{"compound": "Si2H6* → SiH3SiH2* + H* on Co/Si-terminated CoSi(100) with 2.6 acac per nm²", "system": "1.56 nm² cell, acac: acetylacetonate", "method": "optB88-vdW//rev-vdW-DF2", "remark": "the same calculation in rev-vdW-DF2 missed its lab check on clean surfaces' barriers", "reverse activation barrier from the separately adsorbed products [eV]": 0.52, "energy of the transition state relative to the gas-phase reactant [eV]": -0.35}
{"compound": "OH* to H* + O* step over Si-terminated tetragonal WSi2(112) pre-covered by O at 14.5 per nm²", "system": "surface cell area 1.24 nm²", "method": "rev-vdW-DF2", "remark": "this method missed its lab check on clean surfaces' barriers; the surface itself rearranges; the layer rearranges into a lower form than its reference; the layer rearranges into a higher form than its reference, and a lower one may exist; the layer has a lower arrangement that the search missed; may include a further rebuilding of the surface", "reverse activation barrier from the separately adsorbed products [eV]": 2.02}
{"compound": "reaction SiH3CH3* → CH3* + SiH3* on Si-terminated NbSi2(10-12) precovered with 7.8 CH3 per nm²", "system": "surface cell area 1.53 nm²", "method": "RPBE//rev-vdW-DF2", "remark": "the surface itself rearranges; the layer rearranges into a higher form than its reference, and a lower one may exist; the barrier may be far too high, as the path may not begin at the reactant's lowest pose; may include a further rebuilding of the surface; only an estimate, as no saddle converged", "reverse activation barrier from the separately adsorbed products [eV]": 1.19}